compound & symmetry & system & functional & average outward movement of the atoms coordinating the defect site [Å] & largest displacement of a host atom [Å] \\
\hline
Ag1 La2 Sc1 & P4mm & neutral point defect Sc$_{Ag}$, 32 atoms per supercell & r²SCAN & 0.188 & 0.189 \\
Hf2 N5 Zr3 & I4/mmm & neutral point defect v$_{Hf}$, 50 atoms per supercell & r²SCAN & 0.110 & 0.130 \\